First-principles data

a substrate-free HfO2 film with a thickness of 8 cation layers, cut parallel to the (011) plane of the polar Pca21 crystal (polar axis along c, 1 O per surface replaced by 2 Cl each, per 37 Å² cell) was studied in LDA on r2SCAN+rVV10 geometries (remark: not checked against measurements; includes the effect of the field from its faces' net charge; it may have no barrier to the lower form; only metastable), where its excess energy normalised to surface area, averaged over both sides, taking the crystal and free HCl and H2O at 0 K as zero equals 0.919 J m-2 and its energy with respect to the bulk monoclinic (P21/c) phase and isolated HCl and H2O molecules at 0 K equals 314.8 meV per cation.